Calculated properties

| compound | symmetry | theory | remark | result |
|---|---|---|---|---|
| Na3BiSc2Se6 | C2/m, monoclinic | r2SCAN shifted to the HSE06 gap | - | photon energy at which the direct absorption coefficient reaches 1 μm⁻¹ 3.17 eV; calculated excess of the optical onset over the energy gap 0.37 eV; photon energy at which the direct absorption coefficient reaches 10 μm⁻¹ 3.25 eV; α_dir(589 nm) 0.00 per μm; η_max of an ideal 0.5 μm thick solar cell (direct transitions only) 2.6 % |
| CuFeBr2Cl2 | P1, triclinic | r2SCAN+U+rVV10 shifted to the HSE06 gap | - | calculated excess of the optical onset over the energy gap 0.05 eV; photon energy at which the direct absorption coefficient reaches 10 μm⁻¹ 2.20 eV; α_dir(589 nm) 0.00 per μm; η_max of an ideal 0.5 μm thick solar cell (direct transitions only) 18.2 % |
| YBO3 | P-1 | r2SCAN meta-GGA | - | bulk-to-shear modulus ratio 1.90; longitudinal wave speed cL 6.64 km s⁻¹; shear sound velocity 3.69 km s⁻¹; average sound speed v_avg 4.11 km s⁻¹; ΘD 548 K; κ_min 1.6 W/m·K |
| Na4UHf3S8 | R-3m | r2SCAN meta-GGA | - | mean Bader charge on sodium atoms 0.86 e; mean Bader charge on uranium atoms 1.85 e; mean Bader charge on hafnium atoms 2.00 e; mean Bader charge on sulfur atoms -1.41 e |
| SrCu6Al | Immm, orthorhombic | r2SCAN meta-GGA | - | number of 3d electrons per copper atom in filled states 9.8; occupied Cu 3d band center relative to the Fermi level -3.11 eV; number of 3p electrons per aluminum atom in filled states 3.0; occupied Al 3p band center relative to the Fermi level -3.16 eV |
| cubic caesium tin bromide | Pm-3m, cubic | r2SCAN+rVV10 | - | electron DOS effective mass 0.76 m_e; conduction-band effective DOS at 300 K 1.7e+19 cm⁻³; energy separation to the next conduction band 0.00 eV; hole effective mass mp* 0.054 m_e; valence-band density-of-states effective mass 0.048 m_e; Nv at 300 K 2.6e+17 cm⁻³ |
| C16H18FN | C2, monoclinic | r2SCAN+rVV10 | - | number of 2p electrons per carbon atom in filled states 2.9; centroid of the occupied C 2p PDOS (E_VBM = 0) -4.91 eV; number of 1s electrons per hydrogen atom in filled states 0.7; centroid of the occupied H 1s PDOS (E_VBM = 0) -5.56 eV; number of 2p electrons per nitrogen atom in filled states 3.6; centroid of the occupied N 2p PDOS (E_VBM = 0) -3.74 eV |
| Pd2SnGe | P21/m | HSE06 hybrid DFT | - | calculated Eg 0.0 eV |
| CsLiNpS3 | Cmcm | r2SCAN+rVV10 | - | electron effective mass along c 2.8 m_e; conduction-band effective mass along a 6.3 m_e |
| Rb2NbCl4F2 | C2/m, monoclinic | HSE06 hybrid DFT | - | calculated Eg (direct) 2.57 eV |
| KNa2Ag2Br5 | C2/m, monoclinic | r2SCAN+rVV10 shifted to the HSE06 gap | - | static refractive index n(0) 1.86; ε∞ 3.45; n at 589 nm 1.90; birefringence in the long-wavelength limit 0.022; birefringence value (Δn) at λ = 589 nm 0.025; Abbe value 29 |
| Sr2HoTaO6 | P21/c | HSE06 hybrid DFT | 4f levels left out | calculated Eg (direct) 5.55 eV; calculated band gap in the presence of spin-orbit coupling 5.40 eV; calculated minimum direct band gap with spin-orbit coupling 5.45 eV |
| Ba3Sc2O6 | I4/mmm, tetragonal | r2SCAN meta-GGA | - | number of 5p electrons per barium atom in filled states 5.9; centroid of the occupied Ba 5p PDOS (E_VBM = 0) -10.95 eV; number of 3d electrons per scandium atom in filled states 1.3; centroid of the occupied Sc 3d PDOS (E_VBM = 0) -2.10 eV; number of 2p electrons per oxygen atom in filled states 5.2; centroid of the occupied O 2p PDOS (E_VBM = 0) -1.66 eV |
| TiTa8Nb2 | C2/m, monoclinic | r2SCAN meta-GGA | - | ΔEf 0.0 eV per atom |
| zirconium pyroarsenate | P21/c, monoclinic | r2SCAN meta-GGA | - | bulk modulus B0 16 GPa |
| C9H13ClNO2P | P-1, triclinic | r2SCAN+rVV10 | - | bulk modulus B0 10 GPa |
| Li2Co(CO3)2 | P21/c, monoclinic | r2SCAN+U | - | hole mass along the a-axis 10 m_e |
| Cr2Ta2O11 | R-3m, rhombohedral | r2SCAN+rVV10 | - | average QTAIM atomic volume of Cr 7.1 Å3; average QTAIM atomic volume of Ta 9.1 Å3; average QTAIM atomic volume of O 15.9 Å3 |
| ZrBe2 | P6/mmm, hexagonal | r2SCAN meta-GGA | - | 450 nm reflectance 36 %; 550 nm reflectance 47 %; 633 nm reflectance 59 %; 650 nm reflectance 60 % |
| Y2Sc4S9 | P-3c1 | r2SCAN meta-GGA | - | bandgap pressure coefficient αP -8.3 meV/GPa; calculated band gap volume deformation potential 0.69 eV; calculated dE_g^dir/d ln V 0.47 eV; inverse volume compressibility 82.5 GPa |
| La6CoSn2 | Fm-3m, cubic | r2SCAN meta-GGA | - | volume 31 Å³/atom |
| GaAlTe2 | P-6m2, hexagonal | HSE06 hybrid DFT | - | calculated Eg (direct) 1.78 eV; calculated band gap in the presence of spin-orbit coupling 1.10 eV; calculated minimum direct band gap with spin-orbit coupling 1.69 eV |
| Ba6AmO8 | Fm-3m | r2SCAN meta-GGA | - | volume 22 Å³/atom |
| SrCu4Si | Cmmm, orthorhombic | r2SCAN meta-GGA | - | bulk modulus B0 96 GPa |